Computed values

## monoclinic ZrO2 (P21/c), osmium dopant on a zirconium site, charge -1, spin 1/2, about C1 symmetry, nucleus: Zr with 7 O at 2.04 to 2.29 Å, 3.34 Å from the atom with the most spin
HSE06 results
remark: not checked against measurements
⁹¹Zr nuclear quadrupole coupling constant (NQCC): -25.9 MHz
ηQ: 0.24